diamond cubic Si, complex formed by a substitutional gold dopant and interstitial sodium, charge +1, spin 1/2, about Cs symmetry, nucleus: Si with 4 Si at 2.35 to 2.47 Å and 1 Na at 2.77 Å, 4.46 Å from the atom with the most spin, mean of 2 alike | r2SCAN on HSE06 geometries (remark: the ground state is unsure) | net unpaired spin inside the atomic Voronoi polyhedron: 0.016 electrons
monoclinic HfO2 in P21/c, Al on Hf's site next to interstitial Cu, charge -1, spin 1/2, about C1 symmetry, nucleus: O with 1 Al at 1.89 Å, 1 Cu at 1.95 Å and 2 Hf at 2.12 to 2.16 Å, 1.95 Å from the atom with the most spin | r2SCAN on HSE06 geometries (remark: this charge is never the stable one) | net unpaired spin inside the atomic Voronoi polyhedron: 0.066 electrons
4H-SiC, complex formed by carbon on the silicon site and oxygen on the carbon site, 4H polytype, charge +1, spin 1/2, on the hexagonal site of C and the quasi-cubic site of Si, about Cs symmetry, nucleus: Si with 4 C at 1.87 to 1.91 Å, 2.67 Å from the atom with the most spin, mean of 2 alike | DFT-HSE06 | net unpaired spin inside the atomic Voronoi polyhedron: 0.038 electrons | local s-channel spin population (PAW-sphere projection): 0.007 electrons | p contribution to the site's PAW-sphere spin magnetisation: 0.011 electrons | atomic d spin population ρd (PAW sphere): 0.006 electrons
baddeleyite (ZrO2), complex formed by tantalum on the zirconium site and interstitial oxygen, charge 0, spin 1/2, about C1 symmetry, nucleus: Zr with 7 O at 2.06 to 2.30 Å, 3.12 Å from the atom with the most spin | PBEsol on HSE06 geometries (remark: this charge is never the stable one) | net unpaired spin inside the atomic Voronoi polyhedron: -0.005 electrons
ordered Hf0.5Zr0.5O2 in Pc, complex formed by silicon on the hafnium site and tantalum on the hafnium site, polar orthorhombic phase, Hf and Zr in alternate (001) planes, charge 0, spin 1/2, about C1 symmetry, nucleus: Si with 4 O at 1.64 to 1.69 Å, part of the defect, 4.16 Å from the atom with the most spin | DD-PBE0 on HSE06 geometries (remark: this charge is never the stable one) | net unpaired spin inside the atomic Voronoi polyhedron: 0.000 electrons
cubic Y2O3 in Ia-3, vanadium (V, which isn't a vacancy) on Y's site, charge -1, spin 3/2, on the Y site with 6 O at a mean 2.28 Å, about S6 symmetry, nucleus: Y with 6 O at 2.23 to 2.33 Å, 3.45 Å from the atom with the most spin, mean of 6 alike | PBEsol on HSE06 geometries | net unpaired spin inside the atomic Voronoi polyhedron: 0.005 electrons
hexagonal La2O3 in P-3m1, complex formed by germanium on the lanthanum site and nitrogen on the oxygen site, charge +3, spin 1/2, on the O site with 4 La at a mean 2.39 Å, about C1 symmetry, nucleus: La with 7 O at 2.39 to 2.75 Å, 5.37 Å from the atom with the most spin | r2SCAN on HSE06 geometries | net unpaired spin inside the atomic Voronoi polyhedron: 0.002 electrons
zinc-blende GaAs, complex formed by silicon on the arsenic site and silicon on the arsenic site, charge -1, spin 1/2, about C2v symmetry, nucleus: Ga with 1 Si at 2.38 Å and 3 As at 2.46 to 2.48 Å, 2.38 Å from the atom with the most spin, mean of 4 alike | r2SCAN on HSE06 geometries (remark: probably depends on the cell's size) | net unpaired spin inside the atomic Voronoi polyhedron: -0.001 electrons
Ge-I, substitutional gold dopant, at the measured lattice, charge 0, spin 1/2, about Cs symmetry, nucleus: Ge with 4 Ge at 2.44 to 2.45 Å, 2.44 Å from the atom with the most spin, mean of 2 alike | DD-PBE0 on HSE06 geometries (remark: sensitive to the k-mesh) | net unpaired spin inside the atomic Voronoi polyhedron: 0.038 electrons